Calculated properties

Formula, Symmetry, Theory, Result
MnCrSb2O8, Cmmm, r2SCAN+U, nearest neighbours (Mn–O) 1.96 Å; nearest neighbours (Cr–O) 1.97 Å; nearest neighbours (Sb–O) 1.97 Å
AlAs2Cs2K, No. 72, r2SCAN+rVV10, nearest neighbours (Al–As) 2.55 Å; nearest neighbours (K–As) 3.25 Å; nearest neighbours (Cs–As) 3.54 Å
TaNi5Rh2, Pbam, DFT (r2SCAN), nearest neighbours (Ni–Rh) 2.54 Å; nearest neighbours (Ni–Ni) 2.55 Å; nearest neighbours (Ta–Rh) 2.59 Å
AgHfNTi2, No. 123, DFT (r2SCAN), nearest neighbours (Ti–N) 2.07 Å; nearest neighbours (Hf–N) 2.21 Å; nearest neighbours (Hf–Ag) 2.93 Å
PbRb2Te2, No. 14, r2SCAN+rVV10, nearest neighbours (Pb–Te) 2.97 Å; nearest neighbours (Rb–Te) 3.66 Å
CaPtAl, Pbcm, DFT (r2SCAN), nearest neighbours (Pt–Al) 2.53 Å; nearest neighbours (Ca–Pt) 3.00 Å
K2Nb3O12Pu, No. 166, DFT (r2SCAN), nearest neighbours (Nb–O) 1.95 Å; nearest neighbours (Pu–O) 1.99 Å; nearest neighbours (K–O) 3.05 Å
Cl5Cs2Pu, No. 62, r2SCAN+U, nearest neighbours (Pu–Cl) 2.66 Å; nearest neighbours (Cs–Cl) 3.46 Å
CoNiO6Pu, No. 163, r2SCAN+U, nearest neighbours (Co–O) 1.91 Å; nearest neighbours (Pu–O) 2.01 Å; nearest neighbours (Ni–O) 2.07 Å
F6Li2O3Ta2, No. 152, DFT (r2SCAN), nearest neighbours (Li–F) 1.85 Å; nearest neighbours (Ta–O) 1.88 Å
AsBa2MgSb, No. 36, r2SCAN+rVV10, nearest neighbours (Mg–As) 2.80 Å; nearest neighbours (Mg–Sb) 2.87 Å; nearest neighbours (Ba–As) 3.29 Å; nearest neighbours (Ba–Sb) 3.36 Å
BCsSe2, No. 15, r2SCAN+rVV10, nearest neighbours (B–Se) 2.08 Å; nearest neighbours (Cs–Se) 3.63 Å
Cr5Ge6V5, No. 8, DFT (r2SCAN), nearest neighbours (Ge–Ge) 2.42 Å; nearest neighbours (V–V) 2.42 Å; nearest neighbours (V–Ge) 2.51 Å; nearest neighbours (Cr–Ge) 2.55 Å; nearest neighbours (V–Cr) 2.58 Å
Au2MnZr6, No. 189, DFT (r2SCAN), nearest neighbours (Zr–Mn) 2.59 Å; nearest neighbours (Zr–Au) 2.96 Å
Ti4GeTe8, R3m, r2SCAN+rVV10, nearest neighbours (Ge–Te) 2.68 Å; nearest neighbours (Ti–Te) 2.69 Å
GeHfSe6, No. 12, r2SCAN+rVV10, nearest neighbours (Se–Se) 2.40 Å; nearest neighbours (Ge–Se) 2.49 Å; nearest neighbours (Hf–Se) 2.68 Å